Simulation summary

Task: estimate the r2SCAN+rVV10 result for the band of the O-H stretch of weakly hydrogen-bonded OH bonded to Si (one mode per cell) at the reacting site after the step O-H* + O-Si(nPr)Cl2* → (O)2Si(nPr)Cl* + HCl (earlier: Si(nPr)Cl3 binds at O-H and loses Cl as HCl) on a-SiO$_{2}$ surface at a coverage of 4.1 OH/nm² (1.5 nm² surface cell) (remark: such values missed their lab check in r2SCAN+rVV10; one small patch, and a learned potential made the glass; the product may have lower forms).
Answer: harmonic vibrational frequency 3782 cm^-1 and harmonic frequency with H replaced by D 2754 cm^-1

Task: estimate the GGA-PBEsol result for the band of the Hf-O stretch of OH bonded to Hf (2 modes per cell) on a-HfO$_{2}$ surface at a coverage of 6.7 OH/nm² (1.2 nm² surface cell) (remark: such values missed their lab check in r2SCAN+rVV10; one small patch, and a learned potential made the glass).
Answer: intensity-weighted average harmonic wavenumber 553 cm^-1

Task: estimate the r2SCAN+rVV10 result for the band of the rock of CH3 bonded to Al (the lower in wavenumber of 2 such; 2 modes per cell) at the reacting site after the step Si-H* + AlMe3 → Si-AlMe2* + CH4 on H-terminated Si(100)-(2×1) (one H per dimer atom) (1.2 nm² surface cell) (remark: the product may have lower forms).
Answer: intensity-weighted average harmonic wavenumber 639 cm^-1 and harmonic frequency with H replaced by D 503 cm^-1

Task: estimate the r2SCAN+rVV10 result for the band of the Si-N stretch of NH2 bonded to Si (3 modes per cell) at the reacting site after the step N-H* + HfBr4 → N-HfBr3* + HBr on (0001)-oriented β-Si$_{3}$N$_{4}$ with 6.0 NH$_{2}$ and 6.0 NH surface species per nm² (1.5 nm² surface cell) (remark: such values missed their lab check in r2SCAN+rVV10; the product may have lower forms; less sure, as it couples to atoms that were held).
Answer: intensity-weighted average harmonic wavenumber 855 cm^-1 and harmonic frequency with H replaced by D 812 cm^-1

Q: What does HSE06 at r2SCAN's lattice give for C on O's site next to Zr on Al's site in α-Al2O3 (R-3c) (charge +1, C1 symmetry, local vibrational mode: the only one) (remark: its lab check passed, but had no case like this; may lie within the host's longitudinal optical band)?
A: The harmonic frequency calculated in the 80-atom host supercell with one k-point is 935 cm^-1.

Q: What does rev-vdW-DF2 give for the band of the antisymmetric deformation of CH3 bonded to three Mo (mixed with the umbrella of CH3 bonded to three Mo; the lower in wavenumber of 2 such; one mode per cell) at the reacting site after the step OMe* → O* + CH3* (earlier: OMe is adsorbed alone) on bare Mo(110) (1.1 nm² cell) (remark: such values missed their lab check in r2SCAN+rVV10; the product may have lower forms)?
A: The harmonic vibrational frequency is 1226 cm^-1.